- densified amorphous SiO2, reaction Si-O + HCl → Si-Cl + H-O of one molecule with one Si-O bond, at one 1.62 Å bond picked as typical, with the attacked Si bonded to 4 O, and the leaving O to 2 Si at an angle of 137° to the bond: r2SCAN+rVV10 (remark: the glass is a bond-switching model) zero-point correction to the energy of the molecule beside the bond before it reacts (relative to the free gas and the empty glass) 0.07 eV, zero-point correction to the reaction energy (from the free gas and the empty glass) 0.15 eV
- the product complex of the gas-phase ligand exchange Al(CH3)2Cl + BCl3 → Al(CH3)Cl2 + BCl2CH3, singlet: PBE0-D3(BJ)//ωB97X-D3(BJ) (remark: not checked against measurements) enthalpy at 298 K relative to the separated reactants -143.2 kJ/mol
- the reaction SiH2I2* → SiHI2* + H* on Si-terminated Mo3Si(110) precovered with 5.9 I per nm², 1.35 nm² cell: harmonic transition-state theory on rev-vdW-DF2 (remark: this method missed its lab check on clean surfaces' barriers; the layer rearranges into a higher form than its reference, and a lower one may exist; any barrier to entering the layer is left out) log10 of the reaction probability per collision from the gas (300 °C, if the layer doesn't block it) -9.6
- clean, symmetrically dimerized (2×1) diamond(100) surface, O atom (in C5H7O2; bonded to 2 C) of reacted acetylacetone (enol) (split into C5H7O2 (on C) and H (on C)), surface coverage 0.99 nm⁻²: r2SCAN on r2SCAN+rVV10 geometries (remark: other products may be lower) Bader charge of O (ground state) -1.05 e, Bader charge of O (with the core hole, counting its charge) -0.63 e, adsorbate's gain of Bader electrons with the core hole (which overstates the charge transfer) 0.38
- a-InGaZnO (In:Ga:Zn = 1:3:6), 10 O atoms (those within 4 Å of the defect) at an O vacancy (charge +2; the missing O was bonded to 3 In and 1 Zn; nearest metals Zn at 2.4 Å, In at 2.4 Å, In at 2.5 Å, In at 2.7 Å and In at 2.9 Å): r2SCAN (remark: not checked against measurements; a learned potential made the glass; includes a lasting rearrangement of the glass; without the cell's charged background, about 0.2 eV higher per unit of positive charge) mean initial-state O 1s binding-energy shift (relative to the same atoms without the defect) 0.04 eV
- CHC* → C2* + H* on Si/Ti-terminated Ti5Si3(0001): optB88-vdW//rev-vdW-DF2 (remark: not checked against measurements; the program warned about an electronic state; an adsorbed atom has sunk below the surface) reaction energy (each species adsorbed separately) -1.36 eV
- HfZrO4 [Pc], Y substitutional on Hf, polar orthorhombic phase, Hf and Zr in alternate (001) planes, charge 0, spin 1/2, about C1 symmetry, nucleus: Hf with 7 O at 2.09 to 2.21 Å, 2.13 Å from the atom with the most spin: PBEsol on HSE06 geometries (remark: a lower, rearranged state exists; the defect's images may have set the spin's place; the isotropic part lacks core polarization) isotropic ¹⁷⁷Hf hyperfine coupling a -13.7 MHz, axial ¹⁷⁷Hf hyperfine coupling b (A∥ = a + 2b) -0.39 MHz
- a-InGaO (In:Ga = 1:5), O atom (bonded to 1 In and 2 Ga at 1.84 to 2.19 Å), non-defective cell, melt-quench realization 4: HSE06 on r2SCAN geometries (remark: such values missed their lab check; a learned potential made the glass) quadrupole coupling C_Q of ¹⁷O 6.58 MHz
- non-crystalline Si3N4 functionalized with NH2 at 4.3 groups/nm² and NH at 4.3 groups/nm², C atom (in a molecule with no bond to the surface; bonded to 3 H and Si; one of 2 alike) of intact adsorbed SiMe2(NMe2)2, surface coverage 0.86 nm⁻²: PBEsol ΔSCF on r2SCAN+rVV10 geometries (remark: not checked against measurements; one small patch, and a learned potential made the glass; the surface is metastable, as it has a lower form) core-level C 1s binding-energy shift (relative to C bonded to 3 H and Si in gaseous SiMe2(NMe2)2) -0.61 eV
- GaN, complex formed by an As substitutional on N and a B substitutional on Ga, charge +1, spin 1/2, about Cs symmetry, nucleus: Ga with 3 N at 1.92 to 1.93 Å and 1 As at 2.31 Å, 2.31 Å from the atom with the most spin: DD-PBE0 on HSE06 geometries (remark: the isotropic part lacks core polarization) isotropic ⁶⁹Ga hyperfine coupling a -38.1 MHz, axial ⁶⁹Ga hyperfine coupling b (A∥ = a + 2b) 4.70 MHz
- the product complex of the gas-phase ligand exchange VCl4 + Zn(C2H5)2 → V(C2H5)Cl3 + Zn(C2H5)Cl, doublet: ωB97X-D3(BJ) entropy at 298 K and 1 bar relative to the separated reactants -175.8 J/(mol K), V-C distance (additional bond between the two reactants) 2.44 Å, V-C Mayer bond order (additional bond between the two reactants) 0.24, V-H distance (additional bond between the two reactants) 2.05 Å, V-H Mayer bond order (additional bond between the two reactants) 0.19, Cl-Zn distance (shorter additional bond between the two reactants) 2.49 Å
- adsorbate-free Re(0001) surface, ordered monolayer of the carboxylic acid C7H6O2 (R-COOH → RCOO* + ½ H2, R = phenyl), coverage 4.36 molecules nm⁻², 2 per surface cell: rev-vdW-DF2 (remark: a ring has leant over, and binds through its carbons) mean number of bonds to the surface 4.5 per molecule, mean bond length from the molecule's O to the surface's Re 2.10 Å, mean bond length from the molecule's C to the surface's Re 2.45 Å
- cleavage of COH* into CO* and H* on Al/Cu-terminated η2-CuAl(001) (setting with b shortest and a longest): RPBE//rev-vdW-DF2 activation barrier from the adsorbed reactant 0.76 eV
- 4H-SiC, complex formed by a Ti substitutional on Si and a vacant C site, 4H polytype, charge +2, on the C site with 4 Si at 1.88 to 1.90 Å and the Si site with 4 C at 1.88 to 1.89 Å, atom: Si with 3 C at 1.84 to 1.86 Å, 2.0 Å from the defect: r2SCAN ΔSCF (remark: such values missed their lab check; the frozen core may make Si's shifts 10 to 20% too large) core-level Si 2p binding-energy shift (relative to the same site in the perfect crystal) 0.89 eV, core-level Si 2p binding-energy shift (relative to the mean over Si's sites in the perfect crystal) 0.91 eV, initial-state part of the Si 2p shift (relative to the same site in the perfect crystal) 1.34 eV, final-state (screening) part of the Si 2p shift (relative to the same site in the perfect crystal) -0.45 eV
- polar o-phase (Pca21) HfO2 (111) layer between two grounded Cr (111) contacts, t = 6 cation planes, Cr (bcc) strained to film, abrupt, single-domain, P relative to Fm-3m fluorite: LDA on r2SCAN+rVV10 geometries (remark: the same calculation in r2SCAN+rVV10 missed its lab check; the electrode is strained by up to 5.6%; sensitive to spin; includes any change in the interface's bonding) change in the electron barrier on polarization switching (pointing away from the electrode minus toward it) -0.39 eV
- Cu_2 on Si(111):CH3, one CH3 per outermost Si atom, putative global minimum, unreacted with the surface: rev-vdW-DF2 (remark: the same calculation in r2SCAN+rVV10 missed its lab check; an atom lies within the surface; may include a change of the surface itself; the lowest form lies wholly beneath the top layer; a much lower form may have been missed; the flat form isn't level) binding energy per atom against isolated adatoms (positive if bound) 0.03 eV, energy to detach one atom as an isolated adatom 0.07 eV, energy per atom relative to the bulk metal 1.83 eV, binding energy per atom against free atoms (positive if bound) 1.76 eV
- a-GaZnO (Ga:Zn = 1:1), Zn atom (bonded to 5 O; to 4 O without the defect; 3.19 Å from the defect) at interstitial H (charge -1; as a hydroxyl; nearest metals Ga at 2.5 Å, Zn at 2.6 Å, Zn at 2.8 Å, Zn at 2.8 Å and Ga at 3.1 Å): r2SCAN (remark: such values missed their lab check; a learned potential made the glass; metals trap two of the electrons; includes a lasting rearrangement of the glass) quadrupole coupling C_Q of ⁶⁷Zn 23.9 MHz, field-gradient asymmetry η 0.23
- thermal ALD of RuAl on Al/Ru-terminated RuAl(110) from Ru(C6H6)(chd), then AlH(CH3)2, doses: 10 Pa for 2 s then 100 Pa for 10 s, with 5 s purges, chd: 1,3-cyclohexadiene: a mean-field microkinetic model on RPBE//rev-vdW-DF2 (worse than guessing on published processes) (remark: this model missed its lab check; the model has no sink for the precursor's carbon, so any that stays limits growth; no growth of RuAl, with solid C favoured; that may be false, as this functional puts deposition too far uphill) net Al growth per cycle (100 °C) 0.00 atoms/nm², net Ru growth per cycle (100 °C) 0.00 atoms/nm², net Al growth per cycle (200 °C) 0.00 atoms/nm², net Ru growth per cycle (200 °C) 0.00 atoms/nm², net Al growth per cycle (300 °C) 0.00 atoms/nm², net Ru growth per cycle (300 °C) 0.00 atoms/nm²
- wurtzite Al0.67Sc0.33N in which Hf replaces 8.33% of the cations and C replaces 8.33% of the anions, σ = 0, single SQS configuration, Al28Sc16Hf4C4N44: PBEsol (remark: not checked against measurements) lattice constant a 3.350 Å, lattice constant c 4.876 Å
- cubic Au [Fm-3m], F–vacancy complex, fluorine with 12 Au in its first coordination shell: r2SCAN shortest F-Au distance 2.89 Å, distance of F from the nearest ideal Au site (a vacated one) 0.00 Å
- reaction Al(C2H5)3* → Al(C2H5)2* + C2H5* on Al-terminated γ-TiAl(110) precovered with 2.9 CH3CH(CH3)O per nm², in-plane cell area 1.37 nm²: optB88-vdW//rev-vdW-DF2 (remark: the same calculation in rev-vdW-DF2 missed its lab check on clean surfaces' barriers; the saddle has no imaginary mode on a rigid slab; it binds differently on the clean surface) energy of the transition state less that on the clean surface, both relative to the gas 0.04 eV
- AlSb, Co substitutional on Al, defect charge -1, spin moment 3 μB, concentration 1·10²⁰ cm⁻³, neglecting scattering by free electrons and holes: r2SCAN + T-matrix and Boltzmann transport (remark: this method missed its lab check on dopants that give free carriers; the defect's scattering is probably a little low; leaves out scattering by the defect's spin or reorientation) mean phonon-defect scattering rate (0.5 THz) 0.023 ns⁻¹, mean phonon-defect scattering rate (1 THz) 0.47 ns⁻¹, mean phonon-defect scattering rate (1.5 THz) 4.7 ns⁻¹, mean phonon-defect scattering rate (2 THz) 11 ns⁻¹, mean phonon-defect scattering rate (3 THz) 16 ns⁻¹
- a-InZnO (In:Zn = 2:1), O atom (bonded to 3 In and 1 Zn at 1.95 to 2.26 Å), non-defective cell, melt-quench realization 6: HSE06 on r2SCAN geometries (remark: such values missed their lab check; a learned potential made the glass) quadrupole coupling C_Q of ¹⁷O 2.18 MHz
- amorphous-phase La2Hf2O7, reaction Hf-O + HF → Hf-F + H-O of one molecule with one Hf-O bond, at one 2.03 Å bond picked for a low transition state, with the attacked Hf bonded to 6 O, and the leaving O to 1 Hf and 3 La at angles of 87°, 95° and 96° to the bond, before the molecule comes: r2SCAN+rVV10 (remark: a learned potential made the glass) Bader charge of the attacked Hf 2.57 e, Bader charge of the leaving O -1.36 e
- cubic PtAl2 [Fm-3m], Na substitutional on Al, chemical-potential range limited by precipitation of the pure elements or by vacancies forming spontaneously, without other compounds as competing phases: r2SCAN (remark: not checked against measurements) solution energy (Pt-rich, Na from bulk Na) 0.48 eV, solution energy (Al-rich, Na from bulk Na) 1.93 eV
- gas-phase ion-pair formation e⁻ + V(NtBu)Br3 → V(NtBu)Br2⁺ + Br⁻ + e⁻: PBE0-D3(BJ)//ωB97X-D3(BJ) (remark: not checked against measurements) thermochemical threshold energy at 0 K 7.96 eV
- orthorhombic ZrO2 [Pca21], Au interstitial: DD-RSH-CAM (remark: this charge state isn't settled) distance from the Au atom to its nearest neighbour, O (charge -4) 2.43 Å, distance from the Au atom to its nearest neighbour, O (charge -5) 2.47 Å
- [Fe(C3H4N2)3(H2O)3]3+ cation in aqueous media, octahedral, sextet, ligand bound by 3 ring N, protonated at ring N ×3; ligand, in any protonation state: imidazole: ωB97M-V/SMD//B3LYP-D4 with no outer waters HOMO energy -9.600 eV, LUMO energy (may be a diffuse state) -2.065 eV, continuum solvation energy -1495.0 kJ/mol, dipole moment (about the center of mass) 11.46 D
- amorphous In-Ga-Zn oxide (In:Ga:Zn = 3:1:1), Zn atom (bonded to 5 O; 2.32 Å from the defect) at an O vacancy holding one H (charge +1; as H on metal; the missing O was bonded to 2 In, 1 Ga and 1 Zn; nearest metals Ga at 1.8 Å, Zn at 2.3 Å, In at 2.6 Å, In at 2.9 Å and In at 3.1 Å): LAK on r2SCAN geometries (remark: such values missed their lab check; a learned potential made the glass) quadrupole coupling C_Q of ⁶⁷Zn 17.6 MHz
- InGaZnO4 [P2/m], Sn on Ga's site next to a vacancy of In, with its cations ordered, on the In site with 6 O neighbours at a mean 2.19 Å, net spin 1 μB at charge -1 and 0 μB at charge -2: HISS (remark: the same atoms are lower as another defect; this method missed its lab check) transition level above valence band (-1/-2) 1.81 eV, transition level below conduction band (-1/-2) 2.23 eV
- tetragonal MoSi2 [I4/mmm], Os dissolved, chemical-potential range limited by precipitation of the pure elements or by vacancies forming spontaneously, without other compounds as competing phases: PBEsol on r2SCAN geometries (remark: not checked against measurements; may not be converged with the cell's size; this route is in doubt) equilibrium activation energy of diffusion as an interstitial, from its most stable site (Mo-rich) 7.72 eV, equilibrium activation energy of diffusion as an interstitial, from its most stable site (Si-rich) 9.53 eV
- a Si dangling bond (backed by three Si) with added F near the interface of HfSiO4 on Si(001), 0.7 Å into the Si from interface 1, the upper (001) face of Si against HfSiO4: r2SCAN (remark: one site in one model; shallow levels aren't counted; a lower structure may be missing) stable charge across the gap of Si 0.00 e